Computed values

SrF2 (Fm-3m), isostructural with calcium fluoride / r2SCAN (remark: on a k-mesh that may miss the band edges) / calculated Eg: 7.60 eV